Calculations on Mg_Hf in the TiN(001)–m-HfO2(010)–TiN(001) capacitor stack (distance to the outermost electrode plane 3.2 Å, interface 1, in HfO2 (monoclinic), coordination 7 O, sheet density 9.4×10¹³ cm⁻²) with PBEsol (remark: one site in one model; not checked against measurements) yield a formation energy at the electrode's Fermi level (against hcp Mg and hcp Hf) of 1.32 eV.